Calculated properties

## CoIrSi4 [P4/mmm]
GGA-PBEsol results
formation energy per atom: -0.56 eV per atom